Crystal, System, Functional, Remark, Harmonic frequency ω [cm-1]
α-cristobalite SiO2(101) with a single-silanol density of 4.9 nm⁻², "band of the bend of NH bonded to N and Ru (the lower in wavenumber of 2 such; one mode per cell) at the reacting site after the step O-Ru(EtCp)* + N2H4 → O-Ru(NHNH2)* + EtCpH (earlier: Ru(EtCp)(dmpd) binds at O-H and loses dmpd as Hdmpd; dmpd = 2,4-dimethylpentadienyl), 1.6 nm² cell", DFT (PBEsol), such values missed their lab check in r2SCAN+rVV10; the product may have lower forms, 769